First-principles data

## low-density a-InGaZnO₄ (ρ = 4.75 g/cm³), Ga atom (bonded to 4 O at 1.80 to 1.89 Å), defect-free, melt-quenched sample 3
r2SCAN meta-GGA results
remark: such values missed their lab check; a learned potential made the glass
gallium-71 quadrupolar coupling C_Q: 24.2 MHz
quadrupolar asymmetry: 0.47